Simulation summary

Ca2RhNi3Sb4 in P-4m2, tetragonal, neutral missing antimony atom (site 3 of 3), 30-site supercell; r2SCAN+rVV10; density of states within about 0.4 eV of the Fermi level: 0.569 states/eV per atom
(11-20) LaFe2Si surface in R-3m, rhombohedral, 4.0 Å thick film; HSE06 (remark: doubtful: it includes the strain energy of another functional's geometry); surface energy: 1.24 J/m²
HfNb2B4 in Immm, orthorhombic, gallium-for-boron substitution (9-fold site), 1 out of 20; r2SCAN+SOC; substitution energy: 2.38 eV
Ba3ZrRu2O9 in P63/mmc, neutral Ba vacancy (site 1 of 2), 30-atom cell; LAK; density of states within about 0.4 eV of the Fermi level: 0.448 states/eV per atom
MgZr2Rh in P4mm, tetragonal; PET-OMAD-S (machine-learned potential) (remark: without LO-TO splitting); top optical phonon: 292 cm⁻¹
RbBeCl3 in C2/m, K substituting for Rb, 1 in 6; MS-PBEl (remark: doubtful: it includes the strain energy of another functional's geometry); substitution energy: 0.13 eV
Cs2Na2SeTe in P4mm; HSE06; calculated band gap: 2.95 eV
NbO2I in Pnma, orthorhombic; HSE06+D3(BJ); reflectance at 589 nm: 25.36 %; refractive index at 589 nm: 2.994; extinction coefficient at 589 nm: 0.305; refractive index at 193 nm: 2.135; extinction coefficient at 193 nm: 1.377
PtSi2 in Pnnm, orthorhombic, aluminum-for-silicon substitution, 1 out of 16; PET-OMat-S (machine-learned potential); substitution energy: -0.14 eV
L12 VPd3, lutetium-for-palladium substitution, 1 out of 24; r2SCAN; density of states within about 0.4 eV of the Fermi level: 0.784 states/eV per atom; spin polarisation near the Fermi level: 63.87 %; net spin moment of the cell: 15.35 μB; largest spin moment on one atom: 1.994 μB
LaPd4In2 in I4/mmm, tetragonal; PET-OMat-S (machine-learned potential); elastic constant C44: 26.15 GPa; Poisson's ratio (Hill average): 0.365; longitudinal speed of sound in a polycrystal: 3.838 km/s; transverse speed of sound in a polycrystal: 1.771 km/s; elastic Debye temperature: 219.7 K
Ba4SeSTe2 in Pmm2, orthorhombic; PBEsol; volume: 37.6 Å³ per atom